Computed values

Compound  Space group  Case  Functional  Remark  Result
amorphous Ga-Zn-O with Ga:Zn = 1:5  -  O atom (bonded to 4 Zn; 3.34 Å from the defect) at an O vacancy (charge +2; the missing O was bonded to 1 Ga and 3 Zn; nearest metals Zn at 1.8 Å, Zn at 2.1 Å, Zn at 2.3 Å, Ga at 2.5 Å and Zn at 3.2 Å)  LAK on r2SCAN geometries  such values missed their lab check; a learned potential made the glass  quadrupole coupling C_Q of ¹⁷O -1.56 MHz
S-doped AlN (P63mc, 2.78% of N sites substituted, 1.3×10²¹ cm⁻³)  -  neutral-dopant supercell, cell held at the pristine r2SCAN lattice, mirror-only site symmetry, spin-orbit coupling omitted  HSE06 on r2SCAN geometries  not checked against measurements  band velocity relative to the undoped band's (corrected for the array's band folding, conduction band, at the level that one electron per dopant would reach) 0.94; spectral weight kept by the unfolded band (conduction band, at the level that one electron per dopant would reach) 83 %; share of the band on S (conduction band, at the level that one electron per dopant would reach) 2.5 %; share of the band on the replaced atom before doping (conduction band, at the level that one electron per dopant would reach) 0.9 %
dinickel silicide  Pnma  Zn substituting for Ni, lowest-energy inequivalent site, rich limits bounded by the elemental phases or spontaneous vacancy formation, competing compounds not considered  PBEsol on r2SCAN geometries  not checked against measurements  solution energy (Ni-rich, Zn from bulk Zn) 1.25 eV; solution energy (Si-rich, Zn from bulk Zn) 0.31 eV
H3PO4 attack on a WO2(OH)-OWO2OH cluster representing WO3 with W–O bond rupture in aqueous medium  -  3 extra explicit H2O, [etchant] = 1 M, incoming ligand coordinates to the metal first  LC-ωPBE-D3(BJ)/SMD//B3LYP-D4  this method missed its lab check; the change with temperature is unreliable; the metal has fewer neighbors than in many solids, so may react far more easily than its film; the metal may hold too few waters; ωB97M-V's barriers on metals are below measured ones; forms with a further bridge, which can be much lower, were left out  log10 of the Eyring rate per bond in s⁻¹ (80 °C, 1 mol/L of etchant) 5.2; log10 of the Eyring rate per bond in s⁻¹ (160 °C, 1 mol/L of etchant) 6.4
bare bixbyite In2O3(111)  -  C atom (bonded to 3 H and N; one of 8 alike) of intact adsorbed Hf(NMe2)4, coverage 0.56 per nm²  r2SCAN+rVV10  -  bond length C-H 1.10 Å; bond length C-N 1.45 Å; height above the adsorbate-free surface's top heavy atom 2.5 Å
near-interface O vacancy at SiO2 on fully relaxed Si0.25Ge0.75(001)  -  interface 1, depth 0.0 Å into a-SiO2, 2 silicon neighbors  TASK  one site in one model; the same calculation in HSE06 missed its lab check  effective correlation energy U (charge -1) -2.34 eV
polar Pca2₁ ZrO2 with anion-site N at 3.12% and charge-compensating O vacancies at 1.56% of the O sites  -  (111) film at +2% biaxial strain (Zr32O61N2 cell), homogeneous reversal with exchange of polar and spacer layer roles  r²SCAN  the same calculation in r2SCAN+rVV10 missed its lab check; real films switch at far lower fields  intrinsic coercive field from the path's steepest slope (forward) 6.5 MV/cm; intrinsic coercive field from the path's steepest slope (backward) 3.7 MV/cm
fluorine substituting for oxygen in amorphous indium zinc oxide with In:Zn = 1:5  -  -  DD-PBE0  a learned potential made the glass; not checked against measurements; a lower hop is often missed; one hop doesn't show how mobile it is; the sites that gave a value needn't be typical  standard deviation over sites of the lowest single-hop barrier (charge +1, F moves to another place) 0.42 eV
H/Ru(10-10) adlayer  -  θ_H = 10.1 atoms/nm²  RPBE on rescaled rev-vdW-DF2 geometries  the same calculation in rev-vdW-DF2 missed its lab check on pure metals  mean adsorption energy per H atom (H taken from gaseous ½ H2, negative if exothermic) -0.42 eV
amorphous In-Ga-O with In:Ga = 2:1  -  Ga atom (bonded to 5 O; 2.57 Å from the defect) at an O vacancy (charge +2; the missing O was bonded to 1 In and 2 Ga; nearest metals Ga at 2.1 Å, In at 2.2 Å, Ga at 2.6 Å, Ga at 2.8 Å and In at 3.6 Å)  HSE06 on r2SCAN geometries  such values missed their lab check; a learned potential made the glass; includes a lasting rearrangement of the glass  quadrupole coupling C_Q of ⁷¹Ga 27.5 MHz
amorphous In-Ga oxide (In:Ga = 1:1)  -  O atom (bonded to 3 In; 2.20 Å from the defect) at interstitial H (charge +1; as a hydroxyl; nearest metals In at 2.6 Å, In at 2.6 Å, In at 3.0 Å, In at 3.4 Å and In at 3.4 Å)  HSE06 on r2SCAN geometries  such values missed their lab check; a learned potential made the glass; the sign means little, as η is near 1  quadrupole coupling C_Q of ¹⁷O -3.19 MHz
RhSi  Pnma  dissolved Pt, rich limits set by the pure elements or spontaneous vacancies, ignoring other compounds  r²SCAN  not checked against measurements  equilibrium activation energy of diffusion as an interstitial, from its most stable site (Rh-rich) 3.47 eV; equilibrium activation energy of diffusion as an interstitial, from its most stable site (Si-rich) 5.16 eV
trinickel silicide  Pm-3m  Na diffusion by exchange with a vacancy, on the Ni sublattice, in a pair with one Ni vacancy  optB86b-vdW on r2SCAN geometries  not checked against measurements; an upper bound; activation energies built on it missed their lab check  migration barrier (in all three dimensions) 1.21 eV; top of the highest hop in which the guest moves (above the lowest guest-vacancy pair) 1.20 eV
the reaction RuCl2(CO)3* → RuCl2(CO)2* + CO* on Ru/Si-terminated CsCl-type RuSi(110) precovered with 10.3 H per nm²  -  0.97 nm² cell  harmonic transition-state theory on r2SCAN+rVV10//rev-vdW-DF2  the same calculation in rev-vdW-DF2 missed its lab check on clean surfaces' barriers; may be too fast, as any rise to the separated fragments isn't counted  log10 of the forward rate constant in s⁻¹ (200 °C) 7.6; log10 of the forward rate constant in s⁻¹ (300 °C) 8.5; log10 of the forward rate constant in s⁻¹ (400 °C) 9.1; log10 of the reaction probability per collision from the gas (300 °C, if the layer doesn't block it) 0.0
InP(110) (clean surface)  -  reaction Ga(C2H5)3(g) → Ga(C2H5)2* + C2H5* (dissociative adsorption; Ga(C2H5)2 goes to the P atom and C2H5 to the In atom) at two bonded surface atoms (bare In and bare P), simulation cell of area 1.47 nm²  r2SCAN+rVV10  charges from the smooth valence density  Bader charge of the reacting P atom at the transition state -0.98 e; Bader charge of the reacting In atom at the transition state 0.96 e; Bader charge of the reacting Ga atom at the transition state 1.15 e; Bader charge of the reacting C atom at the transition state -0.34 e
monoclinic hafnium dioxide  -  La substituting for Hf next to S substituting for O, charge 0, spin 1/2, on the O site with 3 Hf at a mean 2.08 Å, about C1 symmetry, nucleus: O with 3 Hf at 2.10 to 2.15 Å, 2.55 Å from the atom with the most spin  PBEsol on HSE06 geometries  this charge is never the stable one; the sign means little, as η is near 1  quadrupole coupling eQVzz/h of ¹⁷O 1.19 MHz
bare Cu(111)  -  C atom (bonded to 3 H and N; one of 6 alike) of intact adsorbed Sb(NMe2)3, coverage 1.14 per nm²  PBEsol ΔSCF on r2SCAN+rVV10 geometries  not checked against measurements  core-level C 1s binding-energy shift (relative to C bonded to 3 H and N in gaseous Sb(NMe2)3, after adding the adsorbate-free surface's work function) -1.08 eV
H3O⁺-mediated acidic hydrolysis of the Si-H bond of Si(SiH3)(OH)2-H in water (model of silicon)  -  3 extra explicit H2O, [etchant] = 1 M, direct route, no adduct  ωB97M-V/SMD//B3LYP-D4  this method missed its lab check; probably too high, as the hydronium must stay beside the bond  gas-phase electronic part of the Gibbs energy barrier at 25 °C 35.2 kJ/mol; continuum solvation part of the Gibbs energy barrier at 25 °C 21.7 kJ/mol; zero-point part of the Gibbs energy barrier at 25 °C 2.2 kJ/mol; thermal enthalpy part of the Gibbs energy barrier at 25 °C -3.4 kJ/mol; entropic (-TΔS) part of the Gibbs energy barrier at 25 °C 58.0 kJ/mol
amorphous 1:3:6 indium-gallium-zinc oxide  -  O atom (neighbours Zn at 1.90 Å (which has 4 O), Zn at 1.92 Å (4 O), Zn at 1.96 Å (4 O), Zn at 2.34 Å (4 O); 2.35 Å from the defect) at an O vacancy (charge 0; the missing O was bonded to 1 Ga and 3 Zn; nearest metals Zn at 1.5 Å, Ga at 1.6 Å, Zn at 2.0 Å, Zn at 2.7 Å and Zn at 3.5 Å)  r2SCAN ΔSCF  not checked against measurements; a learned potential made the glass  core-level O 1s binding-energy shift (relative to its element's mean in the defect-free film) -0.10 eV
B interstitial at the coincidence-lattice interface between Si-terminated CoSi2(111) and Ti(0001)  -  one solute per 0.86 nm² of interface, lattice-matched at 7:12 surface cells with a 10.9° twist, mismatch strain of -2.2% and -2.2% taken up by Ti  r²SCAN  not checked against measurements; an idealized interface, with no sites tried inside the Ti; the partner has distorted; it's nearly two separate defects in one place; the host has moments that may be an artifact; the interface was relaxed in a higher electronic state  segregation energy from its most stable form, which pushes one Co off its site into an interstice, in bulk CoSi2 (negative if bound) (most stable site) -1.89 eV
Si40O40N18C10H14 model of amorphous SiOCN with 11 at.% hydrogen  -  reaction Si-O + HBr → Si-Br + H-O of one molecule with one Si-O bond, one 1.67 Å bond chosen for a low-energy final state, first coordination shell 3 O + 1 C around the attacked Si and 2 Si around the leaving O, whose bond angle is 153°  r2SCAN+rVV10  this method missed its lab check on reaction energies; the glass is a bond-switching model  free energy of reaction (each gas at 1 bar, 25 °C) 0.23 eV; free energy of reaction (each gas at 1 bar, 400 °C) 0.79 eV; free energy of reaction (each gas at 1 bar, 900 °C) 1.51 eV
Hf at the coincidence interface of Cu(111) with Si-terminated 3C-SiC(111)  -  substituting on the most compressed Cu site, one solute atom per 0.72 nm², matched at 13:9 surface cells, rotated by 13.9°, SiC strained by -1.4% and -1.4%  r²SCAN  not checked against measurements; an idealized interface, with no sites tried inside the SiC  segregation energy from a substitutional site in bulk Cu (negative if bound) -0.02 eV
uncovered (111) face of iridium  -  C atom (in CO; bonded to O, and to Ir of the surface) of reacted Co(CO)3(NO) (split into C2CoNO3 (on Ir) and CO (on Ir)), adsorbed at a surface density of 0.98 × 10¹⁴ per cm²  PBEsol ΔSCF on r2SCAN+rVV10 geometries  not checked against measurements; other products may be lower  core-level C 1s binding-energy shift (relative to C bonded to O and Co in gaseous Co(CO)3(NO), after adding the adsorbate-free surface's work function) -2.04 eV
aqueous-phase Si–N bond scission by F⁻/NH4⁺ in the SiN_x model cluster Si(NH2)2(OH)-NH2  -  3 additional explicit water molecules, 1 M preassociated etchant, associative pathway  r2SCAN-D4/SMD//B3LYP-D4  this method missed its lab check  Gibbs energy of the reactant complex relative to the separated reactants (25 °C) 3.5 kJ/mol; Gibbs energy of the first transition state relative to the separated reactants (Si-F forms, 25 °C) 29.0 kJ/mol; Gibbs energy of the intermediate relative to the separated reactants (adduct, 25 °C) -24.7 kJ/mol; Gibbs energy of the second transition state relative to the separated reactants (Si-N breaks, 25 °C) -2.4 kJ/mol; Gibbs energy of the product complex relative to the separated reactants (25 °C) -65.5 kJ/mol